crystal  symmetry  case  method  remark  result
orthorhombic Ba<sub>6</sub>Zn<sub>2</sub>CdIn<sub>3</sub>  Immm  -  hybrid DFT (HSE06)  -  density of states within about 0.4 eV of the Fermi level 0.680 states/eV per atom
SrMgLa2O5  Immm  -  MACE-MPA-0 (machine-learned potential)  -  volume 15.4 Å³/atom
C6H28N6S6Si2  P-1  -  DFT (PBEsol)  -  lowest optical phonon at the zone centre (negative if imaginary) 48.10 cm⁻¹; mean electronic relative permittivity 3.324; long-wavelength refractive index (mean over directions) 1.823
tetragonal LaCoPtSi<sub>2</sub>  P4/nmm  lattice fixed to that of LaIrPtSi<sub>2</sub>  vdW-DF2  -  density of states within about 0.2 eV of the Fermi level 0.580 states/eV per atom; spin polarisation near the Fermi level 11.39 %; largest spin moment on one atom 0.604 μB
triclinic C<sub>8</sub>H<sub>6</sub>I<sub>4</sub>  P-1  at a pressure of 3 GPa  SCAN  -  mean electron mass 2.32 m_e
rhombohedral NiCo<sub>4</sub>Ge<sub>2</sub>  R-3m  (0001) biaxial strain, ε = +0.75%  DFT (r2SCAN)  doubtful  volume 12.1 Å³/atom
tetragonal Fe<sub>2</sub>CoNi  P4/mmm  (110) biaxial strain, ε = -1.5%  DFT (PBEsol)  doubtful  energy relative to the unstrained cell 6.605 meV/atom
LaNi4Co  Cmmm  -  DFT (PBEsol)  -  net moment 0.42 μB/atom
LiVNO  Pmmn  -  PET-OMAD-S (machine-learned potential)  -  bulk modulus 168 GPa
monoclinic YInAl<sub>2</sub>N<sub>4</sub>  C2/m  -  DD-r²SCANH  -  calculated smallest direct gap 3.287 eV
tetragonal Ta<sub>4</sub>Rh  I4/m  (001) biaxial strain, ε = -1.5%  PET-MAD-S 1.6 (machine-learned potential)  -  volume 16.9 Å³/atom
rhombohedral CoCl<sub>3</sub>  R-3  -  rev-vdW-DF2  -  bulk modulus 28 GPa
rhombohedral CaY<sub>3</sub>Al<sub>8</sub>  R3m  -  MACE-MPA-0 (machine-learned potential)  -  elastic constant C44 51.46 GPa; Poisson's ratio (Hill average) 0.209; longitudinal speed of sound in a polycrystal 6.206 km/s; transverse speed of sound in a polycrystal 3.763 km/s; elastic Debye temperature 452.3 K
MgZn3S2Se2  Pmm2  -  DFT (r2SCAN)  -  energy of formation -1.07 eV/atom
tetragonal Tl<sub>2</sub>TeO<sub>4</sub>  I4/mmm  -  DFT (r2SCAN)  -  lowest optical phonon at the zone centre (negative if imaginary) 30.79 cm⁻¹
monoclinic Ca<sub>3</sub>MgZn<sub>2</sub>N<sub>2</sub>As<sub>2</sub>  Pm  -  hybrid DFT (HSE06)  doubtful: it includes the strain energy of another functional's geometry  energy of formation -0.80 eV/atom
monoclinic IrHgS<sub>4</sub>  P2/m  -  rev-vdW-DF2  doubtful: it includes the strain energy of another functional's geometry  energy of formation -0.30 eV/atom
hexagonal InSeBr  P6<sub>3</sub>mc  -  PBEsol+D3  doubtful  mean electron mass 0.42 m_e
Ga2TiO5  Cmcm  -  DFT (PBEsol)  -  energy of formation -2.38 eV/atom
MgMnSe2  P-4m2  at 3 GPa  DFT (LDA)  -  volume 23.7 Å³/atom
trigonal NiRe<sub>2</sub>O<sub>8</sub>  P-3  parallel spin alignment  hybrid DFT (HSE06)  -  net moment 0.18 μB/atom
tetragonal NiCo<sub>6</sub>In  P4/mmm  -  MACE-MPA-0 (machine-learned potential)  -  bulk modulus 170 GPa
cubic Sc<sub>2</sub>Ni<sub>2</sub>O<sub>7</sub>  Fd-3m  -  MGGAC  -  mean electron mass 0.85 m_e
Zn2Cd3Se3Te2  R3m  -  Stillinger-Weber (force field)  -  elastic constant C44 22.18 GPa; Poisson's ratio (Hill average) 0.299; longitudinal speed of sound in a polycrystal 3.873 km/s; transverse speed of sound in a polycrystal 2.075 km/s; elastic Debye temperature 227.7 K